Crystal; Space group; Functional; Result
cubic SmTl₃; Pm-3m; DFT (r2SCAN); density of states at the Fermi energy 0.47 per eV per atom
monoclinic MgZnSi₂O₆; C2/c; r2SCAN shifted to the HSE06 gap; "direct absorption onset at α = 1 μm⁻¹ 6.48 eV; calculated energy difference ΔE (absorption onset minus band gap) 0.48 eV; direct absorption onset at α = 10 μm⁻¹ 7.58 eV; direct optical absorption coefficient α at λ = 589 nm 0.00 per μm; ideal solar cell efficiency for a 0.5 μm thick absorber with direct absorption only 0.0 %"
alpha-MoB2; P6/mmm; DFT (r2SCAN); average interband ε₂ between 800 and 2500 nm 47
TaCoAl5; P4/mmm; DFT (r2SCAN); "Re εr at 633 nm wavelength 0.99; imaginary part of the dielectric function at 633 nm 18"
Ag14AuSn; Amm2; DFT (r2SCAN); "mean Bader basin volume V_Bader of Ag 17.4 Å^3; mean Bader basin volume V_Bader of Au 20.5 Å^3; mean Bader basin volume V_Bader of Sn 19.1 Å^3"
Ta3Nb6W; P21/m; DFT (r2SCAN); "tantalum 5d density of states at the Fermi energy per eV per tantalum atom 1.04; niobium 4d density of states at the Fermi energy per eV per niobium atom 1.03; tungsten 5d density of states at the Fermi energy per eV per tungsten atom 0.70"
monoclinic Ca₂HfTaP₄; P2/m; DFT (r2SCAN); "reflectance trough wavelength 420 nm; dip reflectivity R_dip 29 %"
monoclinic KSbPo₂; C2/c; r2SCAN + spin-orbit coupling; "spin-orbit-induced spin splitting in the valence band 0.00 meV; linear-in-k valence-band spin-splitting parameter 0.00 eV Å; energy separation of the spin-split conduction bands 0.00 meV; k-linear conduction-band spin-splitting coefficient 0.00 eV Å"
rhombohedral La₂RhTe; R-3m; r2SCAN+rVV10; bulk elastic modulus 66 GPa
Mg3(AsO4)2; P21/c; DFT (r2SCAN); "elastic shear modulus 39.2 GPa; modulus of elasticity 99.6 GPa; Poisson's ratio 0.27; volumetric mass density 3.39 g/cm3; bulk modulus B 67.3 GPa; universal elastic anisotropy (AU) 0.50"
rhombohedral C₁₈H₄₈GeSi₄; R3; r2SCAN+rVV10; atomic volume 8.8 Å3/atom
trigonal LiRaRhF₆; P312; r2SCAN shifted to the HSE06 gap; "direct absorption onset at α = 1 μm⁻¹ 4.61 eV; calculated energy difference ΔE (absorption onset minus band gap) 0.03 eV; direct absorption onset at α = 10 μm⁻¹ 7.69 eV; direct optical absorption coefficient α at λ = 589 nm 0.00 per μm; ideal solar cell efficiency for a 0.5 μm thick absorber with direct absorption only 0.0 %"